{"compound": "substrate-free Hf0.5Zr0.5O2 film 6 cation layers thick, cut parallel to the (100) plane of the antipolar Pbca crystal", "system": "indexed on a 10.0 × 5.2 × 5.1 Å cell, Hf and Zr in alternate planes, with 1 × (3 O replaced by 2 N) on each face per 27 Å² cell", "method": "r²SCAN+rVV10", "remark": "not checked against measurements", "mean N–cation bond distance, N with 4 cation neighbors, film interior [Å]": 2.08, "mean q_Bader of N (4 cation neighbours, interior of the film) [e]": -1.56}